Computed values

an isolated copper adatom on the (111) surface of gold subjected to 3% tensile biaxial strain was studied in r2SCAN+rVV10, where its distance to the nearest Au atom (at its lowest site) equals 2.48 Å, its height above the clean surface's outermost atom (at its lowest site) equals 1.59 Å, its Bader charge (at its lowest site) equals 0.29 e, its magnitude of its Hirshfeld spin moment (at its lowest site) equals 0.00 μB and its energy in the hcp hollow less that in the fcc hollow equals 0.041 eV.